First-principles data

PBEsol gives Cd3BeS2Se2 in R3m (remark: doubtful) a direction-averaged optical dielectric constant of 6.766 and a n_avg (long-wavelength limit, mean over directions) of 2.601.
r2SCAN+D3(BJ)-ATM predicts that Li3H3I2ClBr3 in Cm (ε_biax = -0.5% in the (001) plane) has a direction-averaged optical dielectric constant of 2.823 and a n_avg (long-wavelength limit, mean over directions) of 1.680.
PBEsol gives the indium gallium aluminum nitride InGa3AlN5 in R3m (remark: doubtful) a direction-averaged optical dielectric constant of 6.404 and a n_avg (long-wavelength limit, mean over directions) of 2.531.
PBEsol gives Cd3PFI2 in Pm (remark: doubtful) a direction-averaged optical dielectric constant of 5.554 and a n_avg (long-wavelength limit, mean over directions) of 2.357.
LDA predicts that the barium zinc oxide Ba2ZnO3 in Immm has a direction-averaged optical dielectric constant of 5.015 and a n_avg (long-wavelength limit, mean over directions) of 2.239.
r2SCAN+D3(BJ)-ATM gives calcium stannate in R-3 (ε_biax = +1% in the (0001) plane) a direction-averaged optical dielectric constant of 3.609, a n_avg (long-wavelength limit, mean over directions) of 1.900 and a birefringence Δn (ne − no) of -0.098.
r2SCAN+D3(BJ) gives CsRbHgGeSe4 in I-4 a direction-averaged optical dielectric constant of 5.677 and a n_avg (long-wavelength limit, mean over directions) of 2.383.
PBEsol predicts that Rb2ZnSe2 in Ibam has a direction-averaged optical dielectric constant of 4.379 and a n_avg (long-wavelength limit, mean over directions) of 2.093.